harmonic transition-state theory on rev-vdW-DF2 gives H2* → 2 H* on the Si-terminated (10-12) surface of TaSi2 (remark: this method missed its lab check on barriers; DFT didn't follow the whole path) a decadic logarithm of the forward rate coefficient in s⁻¹ at 200 °C of 3.8, a decadic logarithm of the forward rate coefficient in s⁻¹ at 300 °C of 4.9, a decadic logarithm of the forward rate coefficient in s⁻¹ at 400 °C of 5.6, a log10 of the reverse reaction rate per site in s⁻¹ at unit coverages and 300 °C of 2.8 and a log₁₀ of the surface reaction probability per collision from the gas phase at 300 °C of -6.3.

harmonic transition-state theory on optB88-vdW//rev-vdW-DF2 gives the step in which adsorbed Ru(C2H5) and adsorbed O react to give adsorbed Ru(CH3CH) and adsorbed OH on Ru(0001) (remark: the same calculation in rev-vdW-DF2 missed its lab check on barriers) a log10 of the site-normalized forward rate constant in s⁻¹ at unit coverages, 200 °C of -1.2, a log10 of the site-normalized forward rate constant in s⁻¹ at unit coverages, 300 °C of 1.2, a log10 of the site-normalized forward rate constant in s⁻¹ at unit coverages, 400 °C of 2.9 and a log10 of the reverse reaction rate per site in s⁻¹ at unit coverages and 300 °C of 6.2.

harmonic transition-state theory on RPBE//rev-vdW-DF2 gives the step in which adsorbed MoO2F2 and adsorbed Al react to give adsorbed MoO2F and adsorbed AlF on Mo(110) a log10 of the site-normalized forward rate constant in s⁻¹ at unit coverages, 200 °C of 11.0, a log10 of the site-normalized forward rate constant in s⁻¹ at unit coverages, 300 °C of 11.2, a log10 of the site-normalized forward rate constant in s⁻¹ at unit coverages, 400 °C of 11.4 and a log10 of the reverse reaction rate per site in s⁻¹ at unit coverages and 300 °C of 0.2.

harmonic transition-state theory on rev-vdW-DF2 predicts that the dissociation step Al(CH3CH(CH2)CH3)F2_ads → Al(CH3CH(CH2)CH3)F_ads + F_ads at the Al-terminated (110) facet of Al3Ti (remark: this method missed its lab check on barriers) has a decadic logarithm of the forward rate coefficient in s⁻¹ at 200 °C of 6.7, a decadic logarithm of the forward rate coefficient in s⁻¹ at 300 °C of 7.8, a decadic logarithm of the forward rate coefficient in s⁻¹ at 400 °C of 8.6, a log10 of the reverse reaction rate per site in s⁻¹ at unit coverages and 300 °C of 11.3 and a log₁₀ of the surface reaction probability per collision from the gas phase at 300 °C of 0.0.